First-principles data

When beryllium peroxide (BeO2) (Pa-3) is calculated with DFT (PBEsol), the bulk modulus is 214 GPa. We ran AM05 on H2I4KRb (I422) and found that its bulk modulus is 7 GPa. When CoGeNiSi (Pmm2) is calculated with PET-OMat-S (machine-learned potential) (remark: doubtful: it relaxed to a cell whose proportions differ from the given one's by over 8%), the bulk modulus is 165 GPa. When Ru5Ni3 (P3m1) is calculated with r2SCAN meta-GGA, the bulk modulus is 282 GPa. When SSbSc4SeTe (P2/m) is calculated with DFT (PBEsol), the bulk modulus is 83 GPa. We ran r2SCAN meta-GGA on InPd6Pt2 (Immm) and found that its bulk modulus is 193 GPa. We ran r2SCAN meta-GGA on ordered Al1.5Ga0.5S3 (Cm) and found that its bulk modulus is 34 GPa. When Au2Mg3Zr (Pmc2_1) is calculated with DFT (PBEsol), the bulk modulus is 75 GPa. We ran PET-OMat-S (machine-learned potential) on In4PAsSb2 (Amm2) and found that its bulk modulus is 42 GPa. When LaPd4Sn6 (I-42m) is calculated with MACE-MPA-0 (machine-learned potential), the bulk modulus is 71 GPa. We ran r2SCAN+D3(BJ) on Ca3Cl4S2Sr (Pm) and found that its bulk modulus is 24 GPa. We ran MACE-MPA-0 (machine-learned potential) on Al4CoCu2 (Cm) and found that its bulk modulus is 116 GPa.